Calculated properties

Q: What does r2SCAN meta-GGA give for CeAg2Sc2S6 in C2/m?
A: The conduction-band density-of-states effective mass is 20 m₀, the effective density of states in the conduction band at 300 K is 2.2e+21 cm⁻³, the gap to the next-higher conduction band is 0.14 eV, the effective mass (holes) is 0.91 m₀, the density-of-states mass md* for holes is 1.7 m₀ and the effective DOS Nv (T = 300 K) is 5.8e+19 cm⁻³.

Q: What does r²SCAN+rVV10 give for C10H12I2N2 in P-1?
A: The conduction-band density-of-states effective mass is 7.0 m₀, the effective density of states in the conduction band at 300 K is 4.6e+20 cm⁻³, the gap to the next-higher conduction band is 0.26 eV, the effective mass (holes) is 5.7 m₀, the density-of-states mass md* for holes is 10 m₀ and the effective DOS Nv (T = 300 K) is 8.2e+20 cm⁻³.

Q: What does r²SCAN+rVV10 give for Y2InCl7 in Pnma?
A: The conduction-band density-of-states effective mass is 2.2 m₀, the effective density of states in the conduction band at 300 K is 8.5e+19 cm⁻³, the gap to the next-higher conduction band is 0.00 eV, the effective mass (holes) is 3.3 m₀, the density-of-states mass md* for holes is 9.2 m₀ and the effective DOS Nv (T = 300 K) is 7.1e+20 cm⁻³.

Task: estimate the r2SCAN meta-GGA result for Cu2SnS2 in Pm.
Answer: conduction-band density-of-states effective mass 0.75 m₀, effective density of states in the conduction band at 300 K 1.6e+19 cm⁻³, gap to the next-higher conduction band 1.53 eV, effective mass (holes) 0.89 m₀, density-of-states mass md* for holes 2.1 m₀ and effective DOS Nv (T = 300 K) 7.7e+19 cm⁻³